Task: estimate the revPBE result for tetragonal Pt-Rh compound Pt5Rh3 [I4/mmm] (remark: doubtful: it includes the strain energy of another functional's geometry).
Answer: energy of mixing from Rh and Pt in the Fm-3m structure -13.18 meV/atom